r2SCAN+rVV10 run on TiNiAl4 (F222) finished: DOS within ~0.4 eV of E_F = 0.694 states/eV per atom